Task: estimate the r2SCAN-D4//ωB97X-D3(BJ) result for dissociative electron attachment to gas-phase CoHCl2 yielding CoHCl⁻ + Cl (remark: not checked against measurements).
Answer: thermodynamic threshold energy at 0 K 1.07 eV

Q: What does RPBE on rescaled PBEsol geometries give for F atom adsorption on the (111) surface of Cu (space group Fm-3m, No. 225) (unreconstructed, with the A step (close-packed, with a square microfacet), on the vicinal (557) surface with terraces 12.4 Å wide, one F per 7.6 Å of step, with F in the terrace's middle, in an hcp hollow, bonded to 3 Cu of the terrace) (remark: not checked against measurements)?
A: The ΔE vs. lowest-energy terrace site is 0.04 eV.